DFT results

[r²SCAN] tetragonal YAlIn₂N₄ (space group P4̄2m): ΔHf = -0.78 eV per atom
[SevenNet-l3i5 (machine-learned potential)] trigonal NiCuAl₂ (space group P3m1): ΔHf = -0.08 eV per atom
[r²SCAN] orthorhombic CaPdAu (space group Imma): ΔHf = -0.75 eV per atom
[PBEsol] rhombohedral MnWF₆ (space group R3̄): ΔHf = -2.29 eV per atom
[r²SCAN] rhombohedral B₃AlNSb₃ (space group R3m): ΔHf = 0.64 eV per atom
[SevenNet-0 (machine-learned potential)] Al3BAs4 (space group Amm2): ΔHf = -0.23 eV per atom
[r2SCAN+SOC] Mg3Ir2RhSn3 (space group P-62m): ΔHf = -0.40 eV per atom
[LDA] tetragonal PtAu₂In (space group P4/mmm) (remark: doubtful: it includes the strain energy of another functional's geometry): ΔHf = -0.21 eV per atom
[WC] trigonal Pd₃AgCu₂ (space group P3̄m1): ΔHf = -0.07 eV per atom
[r²SCAN] hexagonal W₂Ti₃C₅ (space group P6̄m2): ΔHf = -0.28 eV per atom
[r²SCAN] cubic In₇AlAs₈ (space group F4̄3m): ΔHf = -0.41 eV per atom
[PBEsol] rhombohedral Pb₂CGe (space group R3m): ΔHf = 1.02 eV per atom
[r²SCAN] orthorhombic CsAuCdSe₂ (space group Cmme): ΔHf = -0.87 eV per atom
[revTPSS] cubic Cr₆PdPtN₂ (space group Fm3̄m): ΔHf = -0.21 eV per atom
[r²SCAN] monoclinic RbAgInF₆ (space group C2): ΔHf = -2.31 eV per atom
[r²SCAN] hexagonal ZrMo₂C (space group P6₃/mmc): ΔHf = -0.06 eV per atom